| Formula | Space group | Case | Functional | Remark | Result |
|---|---|---|---|---|---|
| ferroelectric orthorhombic HfO$_2$ | - | C-on-O substitution, O site, CN = 4 (Hf), d$_{avg}$ = 2.18 Å, M = 0 μB (q = +4), 1 μB (q = +3), metastable at q = +3 | DD-r2SCAN | it has rearranged away from the named sites; such values missed their lab check | relaxation energy in charge state +4, from the equilibrium geometry of charge state +3 1.44 eV; HR factor, q = +4, starting at the q = +3 geometry 68; effective phonon frequency ħΩ for charge state +4 in the +4/+3 configuration coordinate diagram 18 meV; relaxation energy in charge state +3, from the equilibrium geometry of charge state +4 1.34 eV; HR factor, q = +3, starting at the q = +4 geometry 61; effective phonon frequency ħΩ for charge state +3 in the +4/+3 configuration coordinate diagram 18 meV |
| 3C-SiC | F-43m | Cu on Si's site, net spin 2 μB at charge +1 and 3 μB at charge 0 | HISS | the spin is unsure; such values missed their lab check | relaxation energy in charge state +1, from the equilibrium geometry of charge state 0 0.22 eV; HR factor, q = +1, starting at the q = 0 geometry 3.5; effective phonon frequency ħΩ for charge state +1 in the +1/0 configuration coordinate diagram 51 meV; relaxation energy in charge state 0, from the equilibrium geometry of charge state +1 0.24 eV; HR factor, q = 0, starting at the q = +1 geometry 3.6; effective phonon frequency ħΩ for charge state 0 in the +1/0 configuration coordinate diagram 54 meV |
| alpha-Al$_2$O$_3$ | - | W interstitial defect, N↑ − N↓ equivalent to 0 μB at q = 0 and 1 μB at q = -1 | HSE06 hybrid DFT | a lower electronic state was found; one charge is never the lowest (negative U); from an extrapolated curve; such values missed their lab check | relaxation energy in charge state -1, from the equilibrium geometry of charge state 0 2.71 eV |
| diamond cubic Si | Fd-3m | Zn on Si's site next to interstitial C, net spin 0 μB at charge 0 and 1 μB at charge -1, in a metastable form at charge -1 | HSE06 hybrid DFT | it has rearranged away from the named sites; the same atoms are lower as another defect; one charge would lose its carrier to a band; such values missed their lab check | relaxation energy in charge state 0, from the equilibrium geometry of charge state -1 0.09 eV; HR factor, q = 0, starting at the q = -1 geometry 9.0; effective phonon frequency ħΩ for charge state 0 in the 0/-1 configuration coordinate diagram 10 meV; effective phonon frequency ħΩ for charge state -1 in the 0/-1 configuration coordinate diagram 11 meV; emission FWHM at 0 K for hole capture in charge state -1 0.07 eV |
| wurtzite AlN | P63mc | P on N's site, net spin 1 μB at charge +3 and 0 μB at charge +2 | DD-r2SCAN | the same atoms are lower as another defect; such values missed their lab check | relaxation energy in charge state +3, from the equilibrium geometry of charge state +2 0.84 eV; HR factor, q = +3, starting at the q = +2 geometry 14; effective phonon frequency ħΩ for charge state +3 in the +3/+2 configuration coordinate diagram 53 meV; relaxation energy in charge state +2, from the equilibrium geometry of charge state +3 0.93 eV; HR factor, q = +2, starting at the q = +3 geometry 15; effective phonon frequency ħΩ for charge state +2 in the +3/+2 configuration coordinate diagram 57 meV |
| wurtzite GaN | P63mc | S on N's site next to a vacancy of Ga, net spin 1 μB at charge -1 and 0 μB at charge -2 | HSE06 hybrid DFT | such values missed their lab check | relaxation energy in charge state -1, from the equilibrium geometry of charge state -2 0.58 eV; HR factor, q = -1, starting at the q = -2 geometry 13; effective phonon frequency ħΩ for charge state -1 in the -1/-2 configuration coordinate diagram 37 meV; relaxation energy in charge state -2, from the equilibrium geometry of charge state -1 0.64 eV; HR factor, q = -2, starting at the q = -1 geometry 14; effective phonon frequency ħΩ for charge state -2 in the -1/-2 configuration coordinate diagram 40 meV |